Computed values

At the r2SCAN on HSE06 geometries level, La on Zr's site next to Nb on Zr's site in monoclinic ZrO2 (P21/c) (charge +1, spin 1/2, about C1 symmetry, nucleus: Zr with 7 O at 2.03 to 2.26 Å, 2.26 Å from the atom with the most spin) (remark: a lower, rearranged state exists) shows a quadrupole interaction constant eQV_zz/h for zirconium-91 of -25.8 MHz and a net spin within the atom's Voronoi cell of -0.004 electrons.